{"formula": "amorphous In-Ga-Zn-O (In:Ga:Zn = 2:1:1)", "case": "O atom (neighbours In at 2.05 Å (which has 5 O), In at 2.12 Å (5 O), In at 2.13 Å (6 O)), pristine, quenched model 6, 1 eV broadening, energies calibrated against the measured ZnO peak", "xc": "LAK with a full core hole on r2SCAN geometries", "remark": "not checked against measurements; a learned potential made the glass", "X-ray absorption cross-section σ at O K-edge peak 1 of 4 [Mb]": 0.98, "X-ray absorption cross-section σ at the 2nd of 4 O K-edge peaks [Mb]": 0.82, "photoabsorption cross-section σ at the 3rd of 4 O K-edge peaks [Mb]": 0.59, "absolute height of the 4th of 4 oxygen K-edge XAS peaks [Mb]": 0.31}
{"formula": "fluorosilicate glass (SiOF) with 7% F (modelled as Si36F8O68)", "case": "reaction Si-O + H2S → Si-SH + H-O of one molecule with one Si-O bond, at one 1.61 Å bond picked as typical, with the attacked Si bonded to 4 O, and the leaving O to 2 Si at an angle of 168° to the bond", "xc": "PBE0-D3(BJ) on r2SCAN+rVV10 geometries", "remark": "the glass is a bond-switching model", "calculated supercell bandgap at the Γ point prior to insertion of the molecule [eV]": 8.47, "calculated HOMO–LUMO gap of the reactant-complex cell at Γ [eV]": 6.21, "calculated gamma-point energy gap of the simulation cell at the TS geometry [eV]": 6.44, "calculated product-state energy gap of the cell at the Gamma point [eV]": 6.61}
{"formula": "α-cristobalite SiO2(101) with 4.9 single silanols per nm²", "case": "band of the symmetric C-H stretch of CH3 bonded to O (3 modes per cell) at the reacting site before the step O-Hf(OMe)3* + H2O → O-Hf(OH)(OMe)2* + MeOH (earlier: Hf(OMe)4 monomer binds at O-H and loses OMe as MeOH), 1.6 nm² cell", "xc": "rev-vdW-DF2", "remark": "not checked against measurements", "IR intensity per cell with the field normal to the surface [km/mol]": 76}
{"formula": "Hf0.5Zr0.5O2 (orthorhombic, (100) orientation) on SiO2 (amorphous)", "case": "Si atom (bonded to 3 O at 1.60 to 1.63 Å and 1 Si at 2.38 Å; 1.4 Å from the defect's centre; 4.9 Å into the amorphous SiO2 from the interface) at an O vacancy (charge 0; 5.7 Å into the amorphous SiO2 from the interface) in a stack", "xc": "PBEsol ΔSCF on HSE06 geometries", "remark": "atoms' shifts narrowly missed their lab check; one small model of the interface; the alloy is an ordered stand-in; the frozen core made Si's shifts 12% too large in test molecules", "Si 2p BE shift (reference: mean peak position inside the amorphous SiO2, defect absent) [eV]": -0.94, "initial-state (IS) core-level shift ΔE_IS of Si 2p, with the mean binding energy inside the defect-free amorphous SiO2 taken as zero [eV]": -0.50, "Si 2p final-state shift, referenced to the mean peak position in the interior of the pristine amorphous SiO2 [eV]": -0.44}
{"formula": "TS for gas-phase activation of HF by Ru(C6H6) via oxidative addition to form RuH(C6H6)F", "case": "on the S = 1 surface", "xc": "ωB97X-D3(BJ)", "r(F–H) for the bond being broken [Å]": 1.33, "bond order (Mayer) of the F–H bond undergoing cleavage": 0.31, "r(Ru–F) for the bond being formed [Å]": 2.14, "Mayer bond order of the forming Ru-F bond": 0.40, "r(Ru–H) for the bond being formed [Å]": 1.63, "Mayer bond order of the forming Ru-H bond": 0.60}
{"formula": "initially bare InP(110), after adsorbing 2.7 N per nm²", "case": "1.47 nm² cell", "xc": "r2SCAN+rVV10", "remark": "a rebuilt layer, which a real surface needn't reach; this method missed its lab check on level shifts", "valence band edge of the top half of the slab, referenced to the vacuum level [eV]": -5.14, "lowest unoccupied eigenvalue of the upper half of the slab, aligned to the vacuum level [eV]": -3.66}
{"formula": "monoclinic HfO2", "sg": "P21/c", "case": "Ca on Hf's site next to Zr on Hf's site, charge -1, spin 1/2, about C1 symmetry, nucleus: Hf with 7 O at 1.97 to 2.27 Å, 2.12 Å from the atom with the most spin", "xc": "PBEsol on HSE06 geometries", "remark": "this charge is never the stable one", "spin density integrated over the atom's Voronoi cell [electrons]": -0.008}
{"formula": "unmodified NiAl (110) surface", "case": "ordered monolayer of the alcohol C8H18O (R-OH → RO* + ½ H2, R = octyl)", "xc": "r2SCAN+rVV10 on rev-vdW-DF2 geometries", "remark": "not checked against measurements; a small difference, which magnifies errors", "differential reaction energy per molecule from 3.46 to 4.33 molecules/nm² (negative = favorable) [eV]": -1.9}
{"formula": "reactant complex of the gas-phase protolysis Ta((CH3)3CN)(N(CH3)2)3 + (CH3)2NNH2 → Ta(CH3N(CH3)NH)((CH3)3CN)(N(CH3)2)2 + HN(CH3)2", "case": "multiplicity: singlet", "xc": "r2SCAN-D4//ωB97X-D3(BJ)", "remark": "not checked against measurements", "H − H(separated reactants) at 298 K [kJ mol⁻¹]": -42.7}
{"formula": "cleavage of the Si–N bond in the silicon nitride model cluster Si(NHSiH3)(NH2)2-NH2 by aqueous OH⁻ in the presence of N(CH3)4⁺", "case": "explicit solvation by 3 extra waters, 1 molar etchant in preassociated form, associative channel", "xc": "ωB97M-V/SMD//B3LYP-D4", "remark": "this method missed its lab check; in ωB97M-V/SMD it lies below a neighboring minimum, so is no barrier from that side", "Gibbs energy ΔG of transition state 2 (transfer of hydrogen) relative to the infinitely separated reactants at 25 °C [kJ mol⁻¹]": 33.4, "free energy at 25 °C of the third activated complex (cleavage of the Si-N bond) with the separated reactants taken as zero [kJ mol⁻¹]": 16.0}
{"formula": "4H-silicon carbide", "sg": "P63mc", "case": "Ti at the Si position complexed with O at the C position, 4H polytype, charge +1, spin 1/2, on the hexagonal site of C and the quasi-cubic site of Si, about Cs symmetry, nucleus: Si with 4 C at 1.83 to 1.91 Å, 3.11 Å from the atom with the most spin, mean of 2 alike", "xc": "DFT-HSE06", "remark": "the isotropic part lacks core polarization", "²⁹Si A-tensor principal component of least magnitude [MHz]": -22.5, "median-magnitude eigenvalue of A(²⁹Si) [MHz]": -23.0, "largest-magnitude principal component of A(²⁹Si) [MHz]": -26.5}
{"formula": "Si32C16O48H32 supercell representing OSG (SiCOH) with one CH2 bridge per three oxygen bridges", "case": "reaction Si-O + CH3OH → Si-OCH3 + H-O of one molecule with one Si-O bond, site selected for a low-energy activated complex, Si–O distance 1.64 Å, first shell of 3 O and 1 C for the attacked Si and 2 Si for the leaving O, Si–O–Si = 131°", "xc": "transition-state theory on r2SCAN+rVV10", "remark": "not checked against measurements; the glass is a bond-switching model; the highest of 2 saddles; rough, as the saddle's unstable mode wasn't resolved; no tunnelling or back reaction", "pre-exponential factor including the ZPE term at 25 °C (log10 of the value in s⁻¹)": 12.1, "log10 of the rate constant in s⁻¹ from the pre-reaction complex at 400 °C": 0.7, "log₁₀ of the pseudo-first-order rate constant per bond in s⁻¹, in equilibrium with gas at 1 bar and 400 °C": -2.6, "pre-exponential factor including the ZPE term at 400 °C (log10 of the value in s⁻¹)": 11.5, "log10 of the rate constant in s⁻¹ from the pre-reaction complex at 900 °C": 5.1, "log₁₀ of the pseudo-first-order rate constant per bond in s⁻¹, in equilibrium with gas at 1 bar and 900 °C": 0.1}
{"formula": "shorted metal-ferroelectric-metal structure of Pca2_1 Hf0.5Zr0.5O2(001) with W(110) as top and bottom electrodes", "case": "8 cation planes thick, ordered alloy, bcc W strained to fit the film, abrupt single-domain model, polarization counted from cubic fluorite, with 1/6 O added for each outermost cation at its top interface, at the top electrode", "xc": "PBEsol with a finer k-mesh on r2SCAN+rVV10 geometries", "remark": "the same calculation in r2SCAN+rVV10 missed its lab check; includes any change in the interface's bonding", "electron barrier change ΔΦ_n upon polarization switching (away from the electrode minus toward it) [eV]": -0.43}
{"formula": "TS2 for In–As bond cleavage in In(OH)2(H2O)-AsH2 (InAs cluster model) by aqueous OH⁻", "case": "2 further explicit waters, etchant at 1 mol/L, hydrolysis; at this point: H transfer", "xc": "B3LYP-D4/C-PCM", "In(central)–As(leaving) bond length [Å]": 4.314, "absolute value of the imaginary frequency [cm⁻¹]": 1248}
{"formula": "amorphous In-Ga-Zn-O (In:Ga:Zn = 10:1:1)", "case": "In atom (bonded to 6 O; 3.88 Å from the defect) at an O vacancy holding two H (charge +2; as one H on metal and a hydroxyl; the missing O was bonded to 2 Ga and 1 Zn; nearest metals Ga at 1.8 Å, Zn at 1.9 Å, Ga at 2.8 Å, Ga at 3.2 Å and In at 3.5 Å)", "xc": "LAK on r2SCAN geometries", "remark": "such values missed their lab check, which had only other elements; a learned potential made the glass", "QCC C_Q for In-115 [MHz]": -154}
{"formula": "amorphous Ga-Zn-O with Ga:Zn = 1:1", "case": "metal with the most spin at an O vacancy holding one H (charge 0; with one electron trapped on metals)", "xc": "LAK on r2SCAN geometries", "remark": "not checked against measurements; a learned potential made the glass; the isotropic part lacks core polarization; such forms are almost never the stable ones; most sites may ionize in a larger cell; some sites aren't minima in HSE06", "⟨A_iso(⁶⁷Zn)⟩ over 9 sites where that is Zn [MHz]": 496, "lowest ⁶⁷Zn Fermi-contact hyperfine coupling across 9 sites where that is Zn [MHz]": 337, "isotropic part of the ⁶⁷Zn hyperfine tensor, highest of 9 sites where that is Zn [MHz]": 736, "1σ dispersion of A_iso(⁶⁷Zn) among 9 sites where that is Zn [MHz]": 154}